DFT results

Ge(100)-(2×1) with one H on each dimer atom and adsorbed ZrCl<sub>4</sub>, molecular adsorbate, areal density 0.78 nm⁻²; r2SCAN+rVV10; net Bader charge on the adsorbate: -0.08 e; vacuum level shift on adsorption: 0.38 eV
IrCp(CO)₂-based thermal ALD of Ir on the Ir(211) substrate with N<sub>2</sub>H<sub>4</sub> as the reactant gas, doses: 10 Pa for 2 s then 100 Pa for 10 s, with 5 s purges; a mean-field microkinetic model on rev-vdW-DF2 (worse than guessing on published processes) (remark: this model missed its lab check; every site acts as a step edge in the model; the precursor already loosens a ligand as it lands; the model has no sink for the precursor's carbon, so any that stays limits growth; no sign that the precursor is stable; rests on which adsorbates are assumed to crowd each other; the precursor may go on decomposing, so the real window may end far lower; the film may be impure); highest temperature of the ALD window (scanned from 50 to 400 °C): 400 °C
monoclinic ZrO<sub>2</sub>(-111), hydroxylated (4.5 bridging OH per nm²), reaction O-H* + Ru(tmm)(CO)3 → O-Ru(CO)3(tmm·H)* (Ru(tmm)(CO)3 = tricarbonyl(trimethylenemethane)ruthenium) at a full inhibitor layer of trimethoxy(propyl)silane (bound by Si(nPr)(OMe)3 + H* → SiC5H13O2* + CH4O; 2.3 per nm²), less one molecule per cell,, 1.33 nm² supercell, gas pressure 10 Pa; transition-state theory on rev-vdW-DF2//r2SCAN+rVV10 (remark: not checked against measurements; from a constrained structure, not a true saddle; the true top may be higher; with estimated vibrations); Arrhenius activation energy of the reaction from the adsorbed state (250 °C): 1.14 eV; log10 of the rate constant of the reaction from the adsorbed state in s⁻¹ (250 °C): 1.6; log10 of the reverse rate constant in s⁻¹ (250 °C): 9.5; log10 of the forward rate per site in s⁻¹, ignoring the reverse reaction (250 °C): -3.2
CH<sub>3</sub>-precovered (6.8 nm⁻²), Al-terminated θ-CuAl<sub>2</sub>(001) with adsorbed Al(CH<sub>3</sub>)<sub>3</sub>, supercell area of 1.46 nm²; r2SCAN+rVV10//rev-vdW-DF2 (remark: the same calculation in rev-vdW-DF2 missed its lab check on clean surfaces; the surface itself rearranges); adsorption energy (negative if bound): -0.56 eV
acid-hydrolytic rupture of the Si–N linkage of Si(NH<sub>2</sub>)(OH)<sub>2</sub>-NHSiH<sub>3</sub> (a molecular model of silicon nitride) by H<sub>3</sub>O⁺ in aqueous media, associative attack at 1 molar etchant, with 3 more water molecules included explicitly; r2SCAN-D4/SMD//B3LYP-D4 (remark: this method missed its lab check; in ωB97M-V/SMD it lies below a neighboring minimum, so is no barrier from that side); Gibbs energy of the second transition state relative to the separated reactants (H transfer, 25 °C): -14.7 kJ/mol
F-loss channel forming LaO⁻ in DEA to gaseous LaOF; PBE0-D3(BJ)//ωB97X-D3(BJ) (remark: not checked against measurements); thermochemical threshold energy at 0 K: 5.11 eV
reaction RuF4* → RuF3* + F* on Ru/Si-terminated CsCl-type RuSi(110); optB88-vdW//rev-vdW-DF2 (remark: the same calculation in rev-vdW-DF2 missed its lab check; the barrier may be too low, as DFT didn't follow the whole path; the barrier may be far too high, as the path may not begin at the reactant's lowest pose); activation barrier from the adsorbed reactant: 0.92 eV
Mo(110) (clean surface), ordered monolayer of the phosphonic acid C6H6F9O3P (R-PO(OH)2 → RPO3H* + ½ H2, R = 1H,1H,2H,2H-perfluorohexyl), 3.58 molecules/nm², 1 per cell; rev-vdW-DF2 (remark: this kind of calculation missed its lab check; such tilts were far too large); tilt of the tails from the surface normal: 33 degrees